DFT results

With r²SCAN, we obtain for trigonal magnesium silicon arsenide [P3m1, no. 156] a min. optical phonon freq. at Γ (imag. as negative) of 56.66 cm^-1.